LAK on r2SCAN geometries predicts that a Ga atom (with a share of the trapped electrons; neighbours O at 1.86, 1.86 and 1.93 Å; nearest metal In at 2.65 Å; 1.8 Å from the defect) at an O vacancy (charge 0; the missing O was bonded to 2 In and 1 Ga; nearest metals Ga at 1.8 Å, In at 1.8 Å, In at 2.7 Å, Ga at 2.9 Å and Zn at 3.3 Å) in amorphous InGaZnO4 of low density (5.53 g/cm³) (remark: such values missed their lab check; a learned potential made the glass) has a quadrupole coupling C_Q of ⁷¹Ga of 12.4 MHz and a field-gradient asymmetry η of 0.65.